Within r2SCAN+rVV10, BiMnRhSe4 (C2/m) is found to have a largest atomic moment of 4.27 μB, a magnetisation of 0.00 T and a lead of parallel spins over the best other order of -25 meV per magnetic atom. Within r²SCAN, Mn2AlGe2 (Cmmm) is found to have a largest atomic moment of 3.95 μB, a magnetisation of 0.00 T, a size of the spin polarisation at Fermi level of 0.00 % and a lead of parallel spins over the best other order of -72 meV per magnetic atom. CoBr2 (I-42d) was studied in r2SCAN+rVV10, where its largest atomic moment equals 2.45 μB, its magnetisation equals 0.00 T and its lead of parallel spins over the best other order equals -39 meV per magnetic atom. In experiments on CoBr2 (hexagonal, P-3m1), the ordered moment is 2.8 μB (for Co, neutron diffraction). CoWO3(BO3) (P21/m) was studied in r2SCAN+U, where its largest atomic moment equals 3.03 μB, its magnetisation equals 0.00 T and its lead of parallel spins over the best other order equals -15.1 meV per magnetic atom.